With PBEsol ΔSCF on HSE06 geometries, we obtain for an O atom (bonded to 2 Si at 1.61 to 1.64 Å with an angle of 132°; 4.2 Å from the defect's centre; 0.8 Å into the amorphous SiO2 from the Si0.75Ge0.25/SiO2 interface at the channel's upper face) at a Si vacancy with added 2 H (charge -1; spin moment 1 μB; 2.5 Å into the Si0.75Ge0.25 from the Si0.75Ge0.25/SiO2 interface at the channel's upper face) in a stack of HfO2/SiO2 on (001) Si0.75Ge0.25 coherently strained to silicon (remark: atoms' shifts narrowly missed their lab check; one small model of the interface; the alloy is an ordered stand-in; the mean of any spin-split line) a core-level O 1s binding-energy shift (relative to the same atom without the defect) of -0.09 eV.

Calculations on interstitial H in amorphous In-Ga-Zn oxide (In:Ga:Zn = 1:4:1) (174-atom sample no. 5) with r2SCAN + transition-state theory (remark: a learned potential made the glass; not checked against measurements) yield a ratio of the proton's diffusivity to the deuteron's (at 100 °C) of 1.8 and a ratio of the proton's diffusivity to the deuteron's (at 200 °C) of 1.5.

Calculations on the F-Zn pair (F_O–Zn_Ga) in β-gallium(III) oxide [#12] (charge +1, spin 1/2, on the Ga site with 4 O at a mean 1.84 Å and the O site with 3 Ga at a mean 1.91 Å, about C1 symmetry, nucleus: F with 1 Zn at 2.02 Å and 2 Ga at 2.07 to 2.10 Å, part of the defect, 3.1 Å from the atom with the most spin) with HSE06 yield a net spin on the atom (in its Voronoi cell) of 0.000 electrons and a net p spin on the atom (in its PAW sphere) of 0.001 electrons.

Calculations on a surface Ta atom (bonded to 10 Ta, and to Cl and Al of the adsorbate; level with the adsorbate-free surface's top heavy atom) beside reacted AlMe2Cl (split into C2H5Al (on Ta), H (on Ta) and Cl (on Ta)) on pristine Ta(110) (θ = 0.81 nm⁻²) with r2SCAN+rVV10 (remark: other products may be lower) yield a shortest bond length Ta-Ta of 2.72 Å, a longest bond length Ta-Ta of 3.40 Å, a bond length Ta-Cl (to the adsorbate) of 2.63 Å and a bond length Ta-Al (to the adsorbate) of 3.04 Å.